With r²SCAN+rVV10, we obtain for tetragonal samarium oxybromide (P4/nmm, tetragonal) an averaged Sm self-IFC of 217 N/m, an averaged O self-IFC of 192 N/m and an averaged Br self-IFC of 55 N/m.
With r²SCAN+rVV10, we obtain for Bi2O2(TeO3) (Aem2) an averaged Bi self-IFC of 202 N/m, an averaged Te self-IFC of 496 N/m and an averaged O self-IFC of 171 N/m.
With r²SCAN+rVV10, we obtain for triclinic Ge$_8$SSe$_7$ (P$\bar{1}$, triclinic) an averaged Ge self-IFC of 92 N/m, an averaged Se self-IFC of 105 N/m and an averaged S self-IFC of 104 N/m.
Calculations on CuMnVS4 (Imma) with r2SCAN meta-GGA yield an averaged Cu self-IFC of 93 N/m, an averaged Mn self-IFC of 159 N/m, an averaged V self-IFC of 126 N/m and an averaged S self-IFC of 139 N/m.